First-principles data

the reaction Al(N(CH3)2)(Me-amd)* → Al(Me-amd)* + N(CH3)2* on Al/Sc-terminated Al3Sc(111), Me-amd: N,N'-dimethylacetamidinate
functional: harmonic transition-state theory on optB88-vdW//rev-vdW-DF2
remark: the same calculation in rev-vdW-DF2 missed its lab check on barriers
log₁₀ of the forward rate constant k_f (s⁻¹) at 200 °C: 0.2
log₁₀ of the forward rate constant k_f (s⁻¹) at 300 °C: 2.4
log₁₀ of the forward rate constant k_f (s⁻¹) at 400 °C: 4.0
log₁₀(k_−1/s⁻¹), reverse step, per site with θ = 1 for each reacting adsorbate, T = 300 °C: 9.1

Mo(NH)F₆* → Mo(HF)NF₅* on the Mo/N-terminated β-Mo₂N(001) surface
functional: harmonic transition-state theory on RPBE//rev-vdW-DF2
remark: a reactant or product has no intact minimum; further bonds break past the saddle
log₁₀ of the forward rate constant k_f (s⁻¹) at 200 °C: 5.5
log₁₀ of the forward rate constant k_f (s⁻¹) at 300 °C: 6.8
log₁₀ of the forward rate constant k_f (s⁻¹) at 400 °C: 7.7